Relaxed structures from a DFT study of B on Si's site next to interstitial Co in Si (Fd-3m)

They can include metastable forms, forms that only their symmetry keeps from distorting, and reference structures, such as a clean host or a free molecule. Many lattices were held, and may come from another functional. Learned potentials proposed many of the starting structures, and made any amorphous part.

A supercell with the defect (1 B, 1 Co and 215 Si atoms, net moment 2 μB), relaxed in r2SCAN:
217
Lattice="16.3327 0 0 0 0 16.3327 0 -16.3327 0" pbc="T T T"
Si 0.703 -15.658 0.705
Si 6.11 -15.667 0.71
Si 11.561 -15.655 0.69
Si 3.386 -12.926 0.677
Si 8.846 -12.931 0.683
Si 14.294 -12.934 0.683
Si 0.679 -10.207 0.68
Si 6.122 -10.216 0.69
Si 11.567 -10.209 0.684
Si 3.403 -7.485 0.682
Si 8.843 -7.483 0.683
Si 14.29 -7.487 0.681
Si 0.677 -4.767 0.681
Si 11.57 -4.765 0.68
Si 6.119 -4.741 0.705
Si 3.392 -2.052 0.687
Si 8.852 -2.059 0.677
Si 14.292 -2.042 0.682
Si 10.187 -14.298 2.049
Si 15.658 -14.295 2.043
Si 2.036 -11.568 2.047
Si 7.48 -11.59 2.049
Si 12.928 -11.575 2.043
Si 4.763 -8.848 2.045
Si 10.202 -8.849 2.043
Si 15.651 -8.847 2.043
Si 2.042 -6.124 2.042
Si 7.482 -6.119 2.044
Si 12.93 -6.126 2.043
Si 10.209 -3.408 2.047
Si 15.653 -3.402 2.042
Si 12.93 -0.681 2.045
Si 4.691 -14.314 2.067
Si 4.761 -3.367 2.073
Si 7.463 -0.754 2.067
Si 2.078 -0.684 2.073
Si 8.821 -15.667 3.419
Si 14.294 -15.656 3.404
Si 0.703 -12.956 3.407
Si 6.11 -12.956 3.419
Si 11.563 -12.94 3.406
Si 3.405 -10.213 3.405
Si 8.837 -10.214 3.406
Si 14.295 -10.217 3.405
Si 0.682 -7.485 3.403
Si 6.121 -7.483 3.405
Si 11.56 -7.482 3.405
Si 3.398 -4.756 3.4
Si 14.292 -4.762 3.403
Si 8.821 -4.741 3.407
Si 0.689 -2.046 3.4
Si 11.564 -2.04 3.405
Si 3.481 -15.782 3.534
Co 6.011 -15.766 3.517
Si 5.995 -1.964 3.534
B 4.781 -0.664 4.748
Si 2.078 -14.323 4.767
Si 7.463 -14.314 4.836
Si 12.931 -14.295 4.764
Si 4.753 -11.582 4.776
Si 10.207 -11.57 4.761
Si 15.666 -11.583 4.762
Si 2.045 -8.847 4.764
Si 7.482 -8.846 4.764
Si 12.936 -8.841 4.762
Si 4.764 -6.114 4.761
Si 10.194 -6.111 4.762
Si 15.676 -6.101 4.763
Si 7.455 -3.366 4.767
Si 12.93 -3.4 4.764
Si 2.105 -3.339 4.765
Si 10.195 -0.691 4.776
Si 15.663 -0.68 4.761
Si 5.996 -15.782 6.047
Si 3.575 -1.87 5.952
Si 0.689 -15.652 6.127
Si 11.566 -15.655 6.124
Si 3.392 -12.936 6.136
Si 8.852 -12.925 6.141
Si 14.294 -12.933 6.124
Si 0.682 -10.21 6.124
Si 6.122 -10.211 6.124
Si 11.571 -10.206 6.125
Si 3.405 -7.481 6.121
Si 8.844 -7.484 6.124
Si 14.304 -7.473 6.119
Si 6.125 -4.755 6.127
Si 11.568 -4.763 6.124
Si 0.72 -4.724 6.111
Si 8.841 -2.052 6.136
Si 14.296 -2.04 6.121
Si 4.763 -14.321 7.45
Si 4.761 -3.339 7.422
Si 2.106 -0.684 7.422
Si 7.456 -0.681 7.45
Si 10.21 -14.295 7.49
Si 15.655 -14.293 7.485
Si 2.038 -11.568 7.491
Si 7.482 -11.567 7.49
Si 12.933 -11.569 7.484
Si 4.762 -8.845 7.483
Si 10.208 -8.844 7.484
Si 15.655 -8.842 7.482
Si 2.048 -6.111 7.477
Si 7.484 -6.122 7.485
Si 12.935 -6.122 7.482
Si 10.21 -3.406 7.491
Si 15.666 -3.397 7.477
Si 12.932 -0.682 7.483
Si 8.823 -15.654 8.824
Si 14.293 -15.652 8.845
Si 3.401 -15.65 8.837
Si 6.123 -12.954 8.825
Si 11.571 -12.929 8.848
Si 3.404 -10.208 8.847
Si 8.848 -10.206 8.848
Si 14.293 -10.205 8.844
Si 0.686 -7.478 8.839
Si 6.125 -7.484 8.845
Si 11.572 -7.484 8.845
Si 14.299 -4.758 8.839
Si 3.414 -4.724 8.805
Si 0.72 -2.03 8.805
Si 6.127 -2.044 8.837
Si 11.569 -2.041 8.847
Si 0.678 -12.931 8.851
Si 8.846 -4.766 8.85
Si 2.044 -14.292 10.206
Si 7.485 -14.293 10.204
Si 12.93 -14.293 10.209
Si 4.767 -11.582 10.195
Si 10.208 -11.569 10.209
Si 15.651 -11.567 10.208
Si 2.044 -8.842 10.204
Si 7.484 -8.847 10.209
Si 12.932 -8.846 10.206
Si 4.763 -6.1 10.184
Si 10.21 -6.126 10.208
Si 15.655 -6.122 10.203
Si 2.049 -3.396 10.192
Si 7.485 -3.4 10.206
Si 12.935 -3.4 10.204
Si 4.766 -0.678 10.197
Si 10.196 -0.677 10.195
Si 15.677 -0.681 10.184
Si 0.683 -15.653 11.567
Si 6.123 -15.654 11.566
Si 11.561 -15.653 11.567
Si 3.405 -12.932 11.568
Si 8.845 -12.932 11.569
Si 14.29 -12.93 11.571
Si 0.682 -10.205 11.567
Si 6.124 -10.216 11.567
Si 11.569 -10.208 11.57
Si 3.406 -7.472 11.555
Si 8.847 -7.487 11.571
Si 14.293 -7.484 11.565
Si 0.687 -4.758 11.559
Si 6.124 -4.761 11.567
Si 11.572 -4.762 11.567
Si 3.405 -2.039 11.562
Si 8.845 -2.039 11.567
Si 14.305 -2.038 11.554
Si 4.765 -14.295 12.931
Si 10.203 -14.292 12.935
Si 15.652 -14.293 12.93
Si 2.044 -11.568 12.927
Si 7.485 -11.575 12.935
Si 12.929 -11.569 12.932
Si 4.764 -8.84 12.923
Si 10.208 -8.848 12.932
Si 15.653 -8.845 12.928
Si 2.044 -6.121 12.924
Si 7.484 -6.125 12.93
Si 12.932 -6.124 12.928
Si 4.762 -3.399 12.929
Si 10.209 -3.4 12.927
Si 15.656 -3.401 12.924
Si 2.045 -0.682 12.929
Si 7.482 -0.68 12.931
Si 12.937 -0.68 12.924
Si 3.405 -15.656 14.296
Si 8.837 -15.654 14.3
Si 14.295 -15.654 14.299
Si 0.68 -12.929 14.289
Si 6.124 -12.94 14.3
Si 11.568 -12.932 14.294
Si 3.402 -10.206 14.289
Si 8.844 -10.209 14.294
Si 14.291 -10.208 14.291
Si 0.682 -7.484 14.287
Si 6.122 -7.482 14.299
Si 11.569 -7.486 14.291
Si 3.402 -4.763 14.291
Si 8.848 -4.764 14.289
Si 14.293 -4.763 14.287
Si 0.681 -2.042 14.291
Si 6.122 -2.039 14.296
Si 11.571 -2.042 14.289
Si 2.037 -14.297 15.651
Si 7.479 -14.298 15.677
Si 12.927 -14.293 15.658
Si 4.766 -11.571 15.654
Si 10.208 -11.569 15.654
Si 15.652 -11.569 15.652
Si 2.042 -8.845 15.65
Si 7.483 -8.85 15.658
Si 12.929 -8.848 15.653
Si 4.764 -6.112 15.664
Si 10.208 -6.125 15.652
Si 15.651 -6.126 15.65
Si 2.038 -3.407 15.651
Si 7.48 -3.408 15.651
Si 12.932 -3.402 15.65
Si 4.754 -0.691 15.667
Si 10.206 -0.678 15.654
Si 15.665 -0.68 15.664

A supercell with the defect (1 B, 1 Co and 63 Si atoms, net moment 2 μB), relaxed in r2SCAN:
65
Lattice="10.8884 0 0 0 0 10.8885 0 -10.8885 0" pbc="T T T"
Si 0.679 -10.21 0.677
Si 6.121 -10.199 0.703
Si 3.39 -7.498 0.687
Si 8.862 -7.496 0.666
Si 0.69 -4.767 0.703
Si 6.107 -4.782 0.706
Si 3.392 -2.026 0.666
Si 8.844 -2.044 0.685
Si 10.207 -8.852 2.043
Si 10.192 -3.41 2.05
Si 2.037 -0.681 2.043
Si 7.478 -0.696 2.05
Si 4.759 -8.819 2.07
Si 7.468 -6.195 2.061
Si 2.069 -6.13 2.07
Si 4.694 -3.42 2.061
Si 3.398 -10.209 3.405
Si 8.823 -10.198 3.406
Si 0.68 -7.491 3.405
Si 8.824 -4.781 3.421
Si 0.691 -2.065 3.406
Si 6.107 -2.065 3.421
Si 6 -7.418 3.528
Si 3.47 -4.889 3.528
Co 5.985 -4.904 3.543
B 4.781 -6.107 4.747
Si 2.1 -8.789 4.766
Si 7.457 -8.819 4.77
Si 10.201 -6.137 4.777
Si 2.07 -3.432 4.77
Si 7.468 -3.421 4.833
Si 4.752 -0.688 4.777
Si 10.225 -0.664 4.755
Si 3.573 -7.316 5.955
Si 0.712 -10.177 6.114
Si 6.122 -10.209 6.131
Si 8.841 -7.498 6.139
Si 6 -4.889 6.059
Si 0.679 -4.766 6.131
Si 3.39 -2.048 6.139
Si 8.861 -2.027 6.134
Si 4.76 -8.789 7.428
Si 2.1 -6.129 7.428
Si 10.219 -8.849 7.486
Si 7.459 -6.128 7.46
Si 4.76 -3.43 7.46
Si 10.207 -3.404 7.491
Si 2.04 -0.67 7.486
Si 7.485 -0.681 7.491
Si 3.411 -10.176 8.814
Si 8.851 -10.21 8.849
Si 0.712 -7.478 8.814
Si 6.123 -7.491 8.848
Si 3.398 -4.766 8.848
Si 8.825 -4.765 8.84
Si 6.124 -2.064 8.84
Si 0.678 -2.038 8.849
Si 7.485 -8.853 10.209
Si 2.041 -8.848 10.197
Si 4.752 -6.137 10.216
Si 10.226 -6.118 10.19
Si 2.036 -3.404 10.209
Si 7.479 -3.41 10.227
Si 4.771 -0.663 10.19
Si 10.206 -0.683 10.21

A supercell with the defect (1 B, 1 Co and 63 Si atoms, net moment 2 μB), relaxed in HSE06:
65
Lattice="10.8884 0 0 0 0 10.8885 0 -10.8885 0" pbc="T T T"
Si 0.679 -10.21 0.678
Si 6.121 -10.2 0.704
Si 3.391 -7.497 0.689
Si 8.866 -7.503 0.662
Si 0.689 -4.767 0.704
Si 6.108 -4.781 0.702
Si 3.385 -2.022 0.661
Si 8.843 -2.045 0.685
Si 10.209 -8.854 2.044
Si 10.193 -3.41 2.049
Si 2.035 -0.68 2.045
Si 7.479 -0.696 2.049
Si 4.759 -8.821 2.071
Si 7.474 -6.205 2.055
Si 2.067 -6.13 2.071
Si 4.684 -3.415 2.055
Si 3.396 -10.21 3.406
Si 8.823 -10.199 3.406
Si 0.679 -7.492 3.406
Si 8.828 -4.78 3.42
Si 0.69 -2.066 3.406
Si 6.108 -2.061 3.42
Si 5.991 -7.426 3.538
Si 3.463 -4.898 3.537
Co 6.017 -4.872 3.511
B 4.782 -6.106 4.746
Si 2.102 -8.787 4.767
Si 7.456 -8.822 4.77
Si 10.202 -6.136 4.776
Si 2.067 -3.432 4.77
Si 7.474 -3.415 4.843
Si 4.752 -0.687 4.776
Si 10.226 -0.662 4.755
Si 3.572 -7.317 5.956
Si 0.712 -10.176 6.114
Si 6.121 -10.21 6.133
Si 8.839 -7.497 6.138
Si 5.991 -4.897 6.065
Si 0.678 -4.767 6.133
Si 3.391 -2.049 6.138
Si 8.866 -2.023 6.142
Si 4.759 -8.788 7.427
Si 2.101 -6.129 7.427
Si 10.219 -8.848 7.485
Si 7.457 -6.129 7.462
Si 4.759 -3.431 7.462
Si 10.208 -3.405 7.494
Si 2.041 -0.67 7.485
Si 7.483 -0.681 7.494
Si 3.411 -10.176 8.815
Si 8.85 -10.211 8.849
Si 0.713 -7.478 8.814
Si 6.122 -7.492 8.849
Si 3.396 -4.767 8.849
Si 8.823 -4.766 8.84
Si 6.123 -2.066 8.841
Si 0.678 -2.039 8.849
Si 7.484 -8.854 10.207
Si 2.042 -8.847 10.198
Si 4.752 -6.136 10.215
Si 10.227 -6.117 10.189
Si 2.034 -3.405 10.208
Si 7.479 -3.41 10.226
Si 4.772 -0.662 10.189
Si 10.206 -0.683 10.21

A supercell with the defect (1 B, 1 Co and 63 Si atoms, net moment 2 μB), relaxed in PBEsol:
65
Lattice="10.8884 0 0 0 0 10.8885 0 -10.8885 0" pbc="T T T"
Si 0.68 -10.209 0.676
Si 6.124 -10.196 0.703
Si 3.391 -7.496 0.683
Si 8.859 -7.484 0.667
Si 0.692 -4.765 0.703
Si 6.106 -4.783 0.716
Si 3.405 -2.031 0.668
Si 8.844 -2.044 0.686
Si 10.205 -8.849 2.041
Si 2.04 -0.683 2.041
Si 4.761 -8.811 2.072
Si 7.464 -6.184 2.067
Si 2.077 -6.127 2.072
Si 4.706 -3.426 2.069
Si 10.191 -3.414 2.053
Si 7.474 -0.697 2.053
Si 3.402 -10.207 3.403
Si 8.823 -10.195 3.403
Si 0.683 -7.488 3.402
Si 8.817 -4.784 3.424
Si 0.693 -2.065 3.403
Si 6.106 -2.072 3.424
Si 6 -7.4 3.526
Si 3.488 -4.888 3.528
Co 5.908 -4.987 3.62
Si 2.102 -8.788 4.765
Si 7.455 -8.811 4.767
B 4.761 -6.125 4.768
Si 10.203 -6.134 4.774
Si 2.077 -3.432 4.767
Si 7.461 -3.427 4.821
Si 4.756 -0.686 4.774
Si 10.228 -0.66 4.754
Si 3.576 -7.313 5.952
Si 6.001 -4.886 6.04
Si 0.715 -10.173 6.112
Si 6.126 -10.206 6.127
Si 8.845 -7.498 6.137
Si 0.683 -4.764 6.127
Si 3.391 -2.042 6.137
Si 8.859 -2.03 6.121
Si 4.761 -8.789 7.428
Si 2.1 -6.128 7.428
Si 10.22 -8.849 7.486
Si 7.456 -6.125 7.45
Si 4.762 -3.431 7.451
Si 10.205 -3.401 7.488
Si 2.039 -0.668 7.486
Si 7.488 -0.683 7.488
Si 3.411 -10.174 8.813
Si 8.852 -10.21 8.848
Si 0.713 -7.477 8.812
Si 6.126 -7.487 8.845
Si 3.403 -4.764 8.845
Si 8.824 -4.762 8.836
Si 6.127 -2.064 8.836
Si 0.679 -2.037 8.848
Si 2.041 -8.847 10.195
Si 7.487 -8.849 10.21
Si 4.757 -6.133 10.215
Si 10.228 -6.117 10.186
Si 2.04 -3.402 10.21
Si 7.476 -3.413 10.228
Si 4.771 -0.66 10.187
Si 10.205 -0.684 10.212

A supercell with the defect (1 B, 1 Co and 63 Si atoms, net moment 2 μB), relaxed in RPBE:
65
Lattice="10.8884 0 0 0 0 10.8885 0 -10.8885 0" pbc="T T T"
Si 0.68 -10.209 0.676
Si 6.124 -10.198 0.704
Si 3.39 -7.498 0.685
Si 8.866 -7.492 0.662
Si 0.69 -4.765 0.704
Si 6.105 -4.784 0.714
Si 3.397 -2.023 0.662
Si 8.844 -2.044 0.685
Si 10.207 -8.852 2.042
Si 2.037 -0.682 2.042
Si 4.76 -8.816 2.07
Si 7.47 -6.199 2.06
Si 2.072 -6.129 2.07
Si 4.689 -3.419 2.06
Si 10.189 -3.414 2.053
Si 7.475 -0.7 2.053
Si 3.4 -10.209 3.404
Si 8.823 -10.197 3.404
Si 0.681 -7.49 3.404
Si 8.816 -4.784 3.424
Si 0.691 -2.065 3.404
Si 6.105 -2.074 3.423
Si 6 -7.413 3.528
Si 3.475 -4.888 3.528
Co 5.954 -4.937 3.573
Si 2.102 -8.787 4.766
Si 7.457 -8.816 4.769
B 4.771 -6.116 4.758
Si 10.201 -6.136 4.776
Si 2.072 -3.431 4.769
Si 7.468 -3.421 4.836
Si 4.754 -0.689 4.775
Si 10.229 -0.659 4.753
Si 3.576 -7.313 5.952
Si 0.715 -10.173 6.112
Si 6.123 -10.208 6.129
Si 8.843 -7.498 6.139
Si 6 -4.888 6.053
Si 0.68 -4.765 6.129
Si 3.39 -2.045 6.139
Si 8.865 -2.024 6.13
Si 4.76 -8.788 7.427
Si 2.101 -6.129 7.427
Si 10.22 -8.849 7.486
Si 7.458 -6.128 7.457
Si 4.761 -3.43 7.457
Si 10.206 -3.403 7.49
Si 2.039 -0.668 7.486
Si 7.486 -0.682 7.49
Si 3.412 -10.174 8.812
Si 8.852 -10.21 8.848
Si 0.714 -7.477 8.812
Si 6.124 -7.49 8.848
Si 3.4 -4.765 8.848
Si 8.823 -4.763 8.839
Si 6.126 -2.065 8.839
Si 0.678 -2.037 8.848
Si 7.486 -8.852 10.209
Si 2.041 -8.848 10.196
Si 4.754 -6.136 10.217
Si 10.229 -6.115 10.186
Si 2.037 -3.402 10.209
Si 7.476 -3.413 10.23
Si 4.773 -0.659 10.186
Si 10.206 -0.683 10.211
